| Crystal | Case | Theory | Remark | Result |
|---|---|---|---|---|
| amorphous InGaZnO_x (In/Ga/Zn molar ratio 2/1/3) | Zn atom (bonded to 4 O; 3.28 Å from the defect) at interstitial H (charge -1; as H on metal; nearest metals Zn at 1.6 Å, Zn at 1.7 Å, Ga at 2.5 Å, Zn at 2.5 Å and Ga at 3.0 Å) | HSE06 on r²SCAN geometries | such values missed their lab check; a learned potential made the glass; usually not the lowest form at this charge | quadrupole coupling C_Q of ⁶⁷Zn 22.5 MHz |
| substitutional F at the O site in a-InGaZnO with In:Ga:Zn = 3:2:1 | O site originally coordinated by two Ga at 1.98 and 2.11 Å and two In at 2.12 and 2.19 Å | r²SCAN | a learned potential made the glass; not checked against measurements; one site in one model | Fermi level, counted upwards from the conduction band minimum, at which the ion takes two electrons and parts into a neutral O vacancy and a distant ion (charge +1) 0.77 eV |
| tetragonal GeO2 | substitutional Zn on the Ge site (Zn_Ge), charge +1, spin 3/2, about C2h symmetry, nucleus: O with 2 Ge at 1.93 to 1.95 Å and 1 Zn at 2.06 Å, with the most spin, mean of 2 alike | PBEsol on HSE06 geometries | another electronic state than HSE06's; not a gapped ground state in this method | isotropic ¹⁷O hyperfine coupling a -8.05 MHz; axial ¹⁷O hyperfine coupling b (A∥ = a + 2b) -7.57 MHz; quadrupole coupling eQVzz/h of ¹⁷O 3.18 MHz; net spin on the atom (in its Voronoi cell) 0.464 electrons |
| amorphous InGaZnO_x (In/Ga/Zn molar ratio 4/2/3) | Zn atom (bonded to 5 O; to 4 O without the defect; 2.70 Å from the defect) at interstitial H (charge -1; as H on metal; nearest metals Zn at 1.6 Å, In at 2.0 Å, Zn at 2.7 Å, Zn at 2.8 Å and Zn at 3.1 Å) | r²SCAN | such values missed their lab check; a learned potential made the glass; usually not the lowest form at this charge; includes a lasting rearrangement of the glass | quadrupole coupling C_Q of ⁶⁷Zn 19.6 MHz; field-gradient asymmetry η 0.89 |